DFT results

Compound & System & Functional & Remark & Initial-state In 1s core-level binding energy shift relative to the In average in the defect-free film [eV] & ΔE$_{B}$(In 1s, initial state) with respect to the same site in the defect-free cell [eV] \\
\hline
a-In–Ga–Zn–O with cation ratio In:Ga:Zn = 3:1:2 & In atom (bonded to 5 O; 3.93 Å from the defect) at interstitial H (charge -1; as H on metal; nearest metals Zn at 1.7 Å, In at 1.9 Å, Ga at 2.4 Å, Zn at 3.2 Å and In at 3.3 Å) & DFT (r2SCAN) & not checked against measurements; a learned potential made the glass; usually not the lowest form at this charge; without the cell's charged background, about 0.2 eV higher per unit of positive charge; with the core hole its sign may differ & -0.19 & 0.02 \\